First-principles data

[r2SCAN] Ge1 S1 Se1, 2D sheet, at the lattice parameters of SnSSe (remark: doubtful): E_vac − E_VBM = 7.04 eV
[vdW-DF-cx] Pt2 S2 Se1 Sn1 Te3, 2D sheet, uniaxial Δa/a0 = +1.2%, with a the shortest lattice vector (remark: doubtful): E_vac − E_VBM = 5.44 eV
[HSE06] In1 Sb1 Se2 Te1, 2D sheet (remark: doubtful): E_vac − E_VBM = 5.93 eV
[HSE06] O5 V2, 2D sheet, uniaxial Δa/a0 = -1.5%, with a the shortest lattice vector: E_vac − E_VBM = 9.88 eV
[PBE] Ge1 Sc2 Se2 Te2, 2D sheet (remark: doubtful): E_vac − E_VBM = 5.78 eV
[HSE06@PBE] Ga2SeS, sheet (remark: doubtful): E_vac − E_VBM = 6.39 eV
[r2SCAN] S1 Se1 W1, 2D sheet, +1.5% uniaxial strain along the shortest lattice vector, other dimensions fixed (remark: doubtful): E_vac − E_VBM = 5.28 eV
[RPBE] Ge1 Sb2 Te4, 2D sheet, uniaxial Δa/a0 = -1%, with a the shortest lattice vector: E_vac − E_VBM = 4.61 eV
[PBEsol] Se2 Sn1, 2D sheet: E_vac − E_VBM = 5.99 eV
[r2SCAN] ordered Hf0.75Ti0.25S2, 2D sheet, in-plane strain: -1%, biaxial: E_vac − E_VBM = 6.50 eV
[PBE] Nb1 Re1 S2 Te2, 2D sheet, in-plane strain: +1.2%, biaxial (remark: doubtful): E_vac − E_VBM = 4.27 eV
[rSCAN] BiSbSeTe2, sheet (remark: doubtful): E_vac − E_VBM = 5.41 eV